Simulation summary

r2SCAN run on K₂Na₂BaSb₂ (R-3m) finished: density ρ = 3.34 g/cm^3, decomposition energy ΔEd (compound minus competing phases) = 24 meV/atom, cohesive energy (E_coh) = 2.34 eV per atom
r2SCAN run on Mg2Rh (I4/mmm) finished: density ρ = 4.97 g/cm^3, decomposition energy ΔEd (compound minus competing phases) = -35 meV/atom, cohesive energy (E_coh) = 3.38 eV per atom, total DOS at the Fermi energy = 0.30 per eV per atom
PBEsol run on thorium dicarbide (P3₁21) finished: density ρ = 9.44 g/cm^3, total DOS at the Fermi energy = 0.38 per eV per atom [measured: ThC2 (monoclinic, C2/c): density 8.96 g/cm³]
r2SCAN+rVV10 run on BeInPO₄ (Pna2₁) finished: density ρ = 4.14 g/cm^3, decomposition energy ΔEd (compound minus competing phases) = -3 meV/atom, cohesive energy (E_coh) = 5.44 eV per atom
r2SCAN+rVV10 run on MgGa₂P₄ (I-42m) finished: density ρ = 3.34 g/cm^3, decomposition energy ΔEd (compound minus competing phases) = 297 meV/atom, cohesive energy (E_coh) = 3.38 eV per atom
r2SCAN+rVV10 run on AlSI (Pca21) finished: density ρ = 3.35 g/cm^3, decomposition energy ΔEd (compound minus competing phases) = -13 meV/atom, cohesive energy (E_coh) = 3.80 eV per atom
r2SCAN run on TaNbS (P4/nmm) finished: density ρ = 9.79 g/cm^3, decomposition energy ΔEd (compound minus competing phases) = 1 meV/atom, cohesive energy (E_coh) = 6.55 eV per atom, total DOS at the Fermi energy = 0.64 per eV per atom
r2SCAN run on TiZnAl₂ (I-4m2) finished: density ρ = 4.51 g/cm^3, cohesive energy (E_coh) = 3.62 eV per atom, total DOS at the Fermi energy = 0.58 per eV per atom